Computed values

## amorphous Ga-Zn oxide (Ga:Zn = 1:2), Ga atom (neighbours O at 1.83, 1.87 and 1.88 Å; H at 1.65 Å; nearest metal Zn at 2.83 Å; 1.65 Å from the defect) at an O vacancy holding one H (charge 0; as H on metal; the missing O was bonded to 1 Ga and 3 Zn; nearest metals Ga at 1.8 Å, Zn at 2.1 Å, Zn at 2.2 Å, Zn at 3.0 Å and Ga at 3.3 Å)
LAK on r²SCAN geometries results
remark: not checked against measurements; a learned potential made the glass; the isotropic part lacks core polarization; this form is never the stable one in HSE06
⁶⁹Ga Fermi-contact hyperfine constant: 72.1 MHz
smallest-magnitude principal value of the ⁶⁹Ga hyperfine tensor: 67.5 MHz
intermediate-magnitude principal component of the gallium-69 hyperfine interaction: 67.7 MHz
principal value of A(⁶⁹Ga) with the largest magnitude: 81.0 MHz

## the aqueous cleavage of the Ge-H bond of GeH(GeH3)2-H (a cluster model of germanium) by water (helped by F⁻), 3 further explicit waters, etchant at 1 mol/L, direct path with no adduct
ωB97M-V/C-PCM//B3LYP-D4 results
remark: this method missed its lab check; the change with temperature is unreliable; ωB97M-V's barriers for Ge and SiGe are far above those from measured etch rates
decadic logarithm of the Eyring–Polanyi rate per bond in s⁻¹ at 80 °C with etchant at 1 mol dm⁻³: -11.8

## Al3Zr (I4/mmm), randomly placed interstitial O atoms, D023 structure, 12.0 per 100 lattice sites, atoms at rest, averaged over directions
LDA + Kubo-Greenwood on PBEsol geometries results
remark: not checked against measurements
electrical resistivity in the T → 0 limit: 195 μΩ-cm
residual resistivity per unit defect concentration: 16 μΩ cm per % of sites

## 3C-SiC (F-43m) containing 1.5×10²¹ cm⁻³ of substitutional N_Si (3.12% of the Si sublattice), neutral impurities periodically arranged on sites of 3m symmetry, undoped crystal's r2SCAN cell dimensions, no spin-orbit interaction
TASK on r²SCAN geometries results
remark: not checked against measurements; one dopant per cell can't show mixed charge states
no. of free carriers per dopant (host conduction or valence band): 0.00

## Pd2Al3 (P-3m1, trigonal), randomly distributed Al vacancies, 10% of Al sites, equivalent to 6.0 per 100 total lattice sites
DFT-PBEsol results
mass per unit volume: 6.13 g/cc
ΔV/V0 vs. the defect-free crystal with equal site count (uncertainty ≥ 0.5 percentage points): -2.0 %

## sapphire (aluminum oxide), C_Al–Zn_Al complex, charge +2, C1 symmetry, local vibrational mode: the highest of 3, mainly a stretch of O-C
DFT (r2SCAN) results
remark: its lab check passed, but had no case like this
harmonic vibrational frequency shift on substituting ¹³C for the defect's ¹²C: -41.6 cm⁻¹
harmonic isotopic shift on replacing ¹⁶O with ¹⁸O at a site 1.28 Å from the defect's C: -14.5 cm⁻¹

## Si(001)–SiO2 interface model 3, mean line of the regular Si atoms inside the Si in a stack
PBEsol on HSE06 geometries results
remark: one small model of the interface; the frozen core made Si's shifts 12% too large in test molecules
RMS deviation of per-atom initial-state Si 2p shifts from their mean: 0.08 eV

## gas-phase dissociation Ti(OMe)4⁻ → Ti(OMe)3⁻ + OCH3
ωB97M-V//ωB97X-D3(BJ) results
remark: not checked against measurements
dissociation energy at 0 K: 4.25 eV

## aqueous cleavage of the Si-H bond of Si(AsH2)(SiH3)(OH)-H (a cluster model of silicon with arsenic) by HF, associative pathway, 3 additional explicit waters, etchant concentration 1 mol/L
ωB97M-V/C-PCM//B3LYP-D4 results
remark: this method missed its lab check; the change with temperature is unreliable
decadic logarithm of the Eyring–Polanyi rate per bond in s⁻¹ at 80 °C with etchant at 1 mol dm⁻³: 1.0

## Br transfer from Al(N(CH3)2)3Br* to the Al-terminated γ-TiAl(110) surface to give Al(N(CH3)2)3* and Br*
r²SCAN+rVV10//rev-vdW-DF2 results
remark: the same calculation in rev-vdW-DF2 missed its lab check; the slab's lower magnetic state isn't used
transition-state energy relative to the adsorbed reactant: 0.97 eV

## an isolated pair of neutral Ne and Lu atoms, lowest electronic state found, classical scattering by the repulsive part of the potential, by centre-of-mass energy
scalar-relativistic CCSD(T) results
remark: not checked against measurements; less sure, as one determinant describes the pair poorly
momentum transfer cross-section σmt at a collision energy of 100 eV: 3.26 Å²
momentum transfer cross-section σmt at a collision energy of 300 eV: 1.91 Å²
momentum transfer cross-section σmt at a collision energy of 1000 eV: 1.01 Å²
momentum transfer cross-section σmt at a collision energy of 3000 eV: 0.499 Å²

## polar orthorhombic (Pca21) HfO2 with Ti on 12.5% of the cation sites, stress-free, one quasi-random Hf28Ti4O64 cell, single domain, axis 1 the long one and 3 along the polarization as counted from fluorite
DFT (r2SCAN) results
remark: not checked against measurements
e31: -4.00 C m⁻²
e32: -2.46 C m⁻²
e15: -0.63 C m⁻²
e24: 0.58 C m⁻²

## the gas-phase dissociation AlCl(NHMe)⁻ → AlCl⁻ + NHMe
ωB97M-V//ωB97X-D3(BJ) results
remark: not checked against measurements
dissociation energy at 0 K: 3.78 eV

## ferroelectric Pca2_1 Hf0.5Zr0.5O2(111) film sandwiched between Ru(0001) electrodes under short-circuit conditions, abrupt monodomain MFM stack, ordered alloy of 10 cation layers, hcp Ru strained to the ferroelectric's lattice, P with respect to cubic fluorite
r²SCAN+rVV10 results
remark: not checked against measurements
out-of-plane internal field E_int in the film (positive if parallel to the polarization): 0.9 MV/cm

## the gas-phase ion-pair formation e⁻ + ZrF4(NMe3) → ZrF3(NMe3)⁺ + F⁻ + e⁻
B2GP-PLYP-D3(BJ)//ωB97X-D3(BJ) results
remark: not checked against measurements
thermochemical threshold at 0 K: 8.90 eV

## SiCl2 adsorbed on Si-precovered Rh(211) with 23.4 Si atoms per nm², supercell area of 1.07 nm²
RPBE//rev-vdW-DF2 results
remark: the same calculation in rev-vdW-DF2 missed its lab check on clean surfaces; the surface itself rearranges; the layer rearranges into a lower form than its reference; an adsorbed state may be short-lived; the layer has a lower arrangement that the search missed
binding energy to the surface (negative if bound): 0.16 eV
adsorption energy relative to that on the clean surface (positive = destabilized): 2.97 eV